Computed values

compound & symmetry & system & functional & remark & result \\
\hline
ordered Ga0.5Al0.5As0.75Sb0.25 & R3m & same cell size and shape as Ga2Al2P3Sb & DFT (r2SCAN) & - & bulk elastic modulus 96 GPa \\
In3Ni2Zr & P6/mmm & - & DFT-LDA & - & volume per atom 17 Å³/atom \\
LiLuNiPb & F-43m & - & HISS & - & m_e* 0.46 m_0 \\
Co2CuFeLa4Ge8 & Cm & biaxially strained by -4.5% in the (001) plane, cell otherwise fixed & DFT (r2SCAN) & - & N(E) within ~0.4 eV of E_F 0.467 states/eV per atom; strain energy E_s 60.25 meV per atom; mean in-plane stress σ_∥ (positive = tensile) -12.31 GPa \\
double perovskite IrZnLa2O6 & - & pressurized to 7.5 GPa & DFT (r2SCAN) & - & maximum distance from La to its first-shell neighbors 2.744 Å; volumetric strain -3.995 % \\
Y2BaS2 & I4/mmm & - & DFT (PBEsol) & - & volume per atom 28 Å³/atom \\
Fe2AsI & R3m & - & DFT (PBEsol) & - & magnetization M 1.0 μB per atom \\
XeC2O4F2 & C2/m & pressurized to 6 GPa & HSE06+D3(BJ) & doubtful & harmonic average of the effective mass of holes over crystal directions 2.659 m_0 \\
HfTa2C & Cmmm & - & DFT (r2SCAN) & - & lattice constant a 4.793 Å; b-axis lattice constant 8.667 Å; cell length c 3.085 Å; density 14.31 g/cm3; average nearest-neighbor distance 2.205 Å; shortest Ta–neighbor distance in the first coordination shell 2.141 Å \\
CuSc3O & Cmcm & - & DFT (r2SCAN) & - & N(E) within ~0.2 eV of E_F 0.835 states/eV per atom \\
Co3RuNi4Si4 & Cm & - & DFT (PBEsol) & doubtful: the cells may be in different spin or electronic states, so their differences needn't come from the stated change & N(E) within ~0.4 eV of E_F 0.779 states/eV per atom \\
PtNi2Co2Fe & Amm2 & Amm2 configuration, 50% heteroatomic pairs & DFT (r2SCAN) & - & theoretical VBM–CBM gap 0.0 eV \\
ordered Cu2Hf0.5Zr0.5Se3 & Pm & +1.6% uniaxial deformation along [010] & rev-vdW-DF2 & - & volume per atom 22 Å³/atom \\
RuCrP & Pnma & biaxially strained by +2.4% in the (001) plane, cell otherwise fixed & DFT (r2SCAN) & - & magnetization M 0.0 μB per atom \\
Ca4CdPb2 & R-3m & - & DFT (r2SCAN) & - & bulk elastic modulus 33 GPa \\
V5Ru3 & P4/mmm & - & DFT (r2SCAN) & - & lattice constant a 2.964 Å; cell length c 12.05 Å; density 8.752 g/cm3; average nearest-neighbor distance 2.571 Å; shortest Ru–neighbor distance in the first coordination shell 2.589 Å; maximum distance from Ru to its first-shell neighbors 2.593 Å \\